Compound	System	Theory	Remark	Result
Ga on As's site near the interface of HfO2 on GaAs(110)	3.1 Å into the GaAs from interface 1, the upper (110) face of GaAs against HfO2, at a site bonded to 4 Ga	HSE06	one site in one model; a metastable level; this method missed its lab check; includes rebonding	vertical CTL from q = -1 to q = -2 with respect to the GaAs VBM 0.98 eV; Franck-Condon relaxation energy in charge state -2 after the vertical transition from -1 0.40 eV; vertical CTL from q = -2 to q = -1 with respect to the GaAs VBM 0.27 eV; Franck-Condon relaxation energy in charge state -1 after the vertical transition from -2 0.32 eV; mass-weighted distortion ΔQ (-1/-2) 4.9 amu^½ Å
vacant Ga site near the interface of Al2O3 on a GaAs(001) substrate with Ga termination	0.8 Å from interface 1 toward the GaAs bulk, top cation-terminated (001) GaAs/Al2O3 boundary, bonds to 2 As + 2 O	HSE06	one site in one model; a metastable level; includes a wider rearrangement of the stack; not converged with the cell's size; this method missed its lab check; includes rebonding	vertical CTL from q = +1 to q = 0 with respect to the GaAs VBM 1.08 eV; Franck-Condon relaxation energy in charge state 0 after the vertical transition from +1 0.52 eV; mass-weighted distortion ΔQ (+1/0) 20.4 amu^½ Å